DFT results

According to r2SCAN+rVV10, AuGeNbO5 (P21/c) has a magnetic moment of 0.00 μB/atom.

At the r2SCAN+rVV10 level, Ti2MoAs5 (C2/m, No. 12) shows a formation energy of -0.60 eV/atom.

At the r²SCAN level, CuIrO2 (P-1, No. 2) shows a density of 10.96 g/cm³, an energy above competing phases of 92 meV/atom, a cohesive energy of 4.82 eV/atom and a states at Fermi level of 0.46 per eV per atom.

At the r2SCAN+rVV10 level, the (41-1) surface plane of Mn3Te2Cl4 (P2_1/c, No. 14) shows a surface energy of 0.37 J/m2.

At the r²SCAN level, the (01-12) surface plane of Nb3W3Mn7 (R3m, No. 160) shows a surface energy of 2.51 J/m2.

According to r²SCAN, Ca7LaCo8N8 (P-4m2, No. 115) has a magnetic moment of 0.00 μB/atom.

According to r²SCAN, BaFe2S4 (Cccm, No. 66) has a volume of 24.9 Å³/atom.

According to r²SCAN, the (20-23) surface plane of Zr2AlN MAX phase has a surface energy of 1.81 J/m2.

According to r²SCAN, Mo6AgC (Cm, No. 8) has a density of 9.82 g/cm³, an energy above competing phases of 70 meV/atom, a cohesive energy of 5.51 eV/atom and a states at Fermi level of 0.50 per eV per atom.

According to PBEsol, Ti2Co3CuGa2 (Pn-3m, No. 224) has a largest atomic moment of 0.52 μB, a magnetisation of 0.15 T, a size of the spin polarisation at Fermi level of 30 % and a lead of parallel spins over the best other order of 10 meV per magnetic atom.

At the r²SCAN level, Re3N4 (I-43d, No. 220) shows a formation energy of 0.29 eV/atom.

According to r2SCAN+U, Cr3O8 (P4_2/mcm, No. 132) has a density of 2.08 g/cm³ and an energy above competing phases of 183 meV/atom.

At the r²SCAN level, Ga6Se (Pbcm, No. 57) shows a computed band gap of 0.85 eV.

At the r²SCAN level, La3ZrN4 (C2/m) shows a volume of 16.5 Å³/atom.

At the r²SCAN level, Ba2CrRuO6 (R-3m, No. 166) shows a computed band gap of 0.76 eV.

According to r2SCAN+rVV10, In3P2 (P-4m2, No. 115) has a density of 5.24 g/cm³, an energy above competing phases of 60 meV/atom, a cohesive energy of 3.23 eV/atom and a states at Fermi level of 0.15 per eV per atom.

At the r²SCAN level, GaAlBN3 (P21) shows a volume of 10.0 Å³/atom.

According to r2SCAN+rVV10, ZnBe2S3 (P21) has a density of 3.13 g/cm³, an energy above competing phases of 18 meV/atom and a cohesive energy of 4.25 eV/atom.

At the r²SCAN level, CdBeO2 (Pbca, No. 61) shows a volume of 10.1 Å³/atom.

At the r²SCAN level, CoSe2 (Pbca) shows a magnetic moment of 0.33 μB/atom.

According to r2SCAN+rVV10, Ag3GaSnO5 (C2/m, No. 12) has a density of 7.36 g/cm³, an energy above competing phases of 50 meV/atom and a cohesive energy of 4.20 eV/atom.

According to r2SCAN+rVV10, Zn3O2Te (P1, No. 1) has a density of 5.72 g/cm³, an energy above competing phases of 55 meV/atom and a cohesive energy of 3.44 eV/atom.

According to the learned potential PET-MAD, at its own relaxed structure and not DFT's, Sn2O (P-1, No. 2) has a volume in a learned potential, at its own relaxed structure of 24.91 Å³ per atom, a formation energy in a learned potential, at its own relaxed structures of -0.777 eV per atom and an energy above rivals in a learned potential, at its own relaxed structures of 153 meV per atom.

According to r²SCAN, Ti7Mn8In (Pm-3m, No. 221) has a formation energy of -0.12 eV/atom.